| Formula | Symmetry | System | Method | Remark | Result |
|---|---|---|---|---|---|
| tantala | Cmmm, orthorhombic | N_O defect (site 3 of 3), doped with 10% nitrogen | DFT (LDA) | - | total spin moment per cell 1 μ_B |
| HfTi | Cm | (010) surface, 7.6 Å film | DFT-PBEsol | - | WF 3.28 eV |
| InAl2AsSb2(010) | Cm, monoclinic | slab thickness = 6.6 Å | PBE+D4 | - | electron affinity χ 4.67 eV |
| BaZnOSe | Pm, monoclinic | - | HSE03 | - | calculated VBM–CBM gap 1.73 eV |
| Zr3ScN4 | Pm-3m, cubic | O_N defect (next to 2 Sc and 4 Zr), 1 in every 16 substituted | RPBE | - | near-Fermi-level density of states (DOS, window half-width ≈ 0.4 eV) 0.306 states/eV per atom |
| Hf2ZrCN2 | P-3m1, trigonal | - | r²SCAN+rVV10 | doubtful: it includes the strain energy of another functional's geometry | E_f -1.82 eV atom⁻¹ |
| KRbAgAlF6 | F-43m, cubic | neutral V_K defect, relative to the pure elements, supercell of 40 atoms | DFT-PBEsol | - | defect formation enthalpy ΔHf 4.61 eV |
| SnPb2Ge3Se6 | - | 2D sheet | hybrid DFT (HSE06) | doubtful | ionization energy 5.09 eV |
| Nb3CN2(11-20) | P-6m2, hexagonal | slab thickness = 9.0 Å | MACE-MPA-0 (machine-learned potential) | - | surface energy σ 2.17 J/m² |
| C15 NbCr2 | Fd-3m, cubic | Ti_Cr defect, 1 in every 16 substituted | DFT-PBE | - | lattice parameter along the a axis 6.978 Å; average nearest-neighbor distance at the 6-coordinate dopant site 2.530 Å; relative change in mean atomic volume 1.368 % |
| InGaSeTe | R3m, rhombohedral | 2D sheet, 2 monolayers | DFT (LDA) | doubtful: the gap is so narrow that the bands may be crossed or inverted | calculated VBM–CBM gap 0.12 eV |
| SnPtS4 | P3m1, trigonal | Cr_Pt defect, 1 in every 4 substituted | rev-vdW-DF2 | - | ΔE_sub 0.10 eV |
| hexagonal tungsten(VI) oxide | P6/mmm, hexagonal | Nb_W defect, doped with 16.7% niobium | DFT (r2SCAN) | - | lattice parameter along the a axis 7.449 Å; length of lattice vector c 3.833 Å; average nearest-neighbor distance at the 6-coordinate dopant site 1.962 Å; relative change in mean atomic volume 1.571 % |
| BaCaW2O8 | I-4, tetragonal | - | DFT-PBE | - | atomic volume 15.7 Å^3/atom |
| TiMoTe4 | C2/m, monoclinic | 2D sheet, layer number N = 1 | PET-MAD-S 1.6 (machine-learned potential) | doubtful: it includes the strain energy of another functional's geometry | E_f -0.48 eV atom⁻¹ |
| ordered PtGe0.5Si0.5 | - | thin (100)-oriented layer, t_film ≈ 8 Å, surface ∥ parent {110}_tet | RPBE | - | calculated VBM–CBM gap 0.00 eV |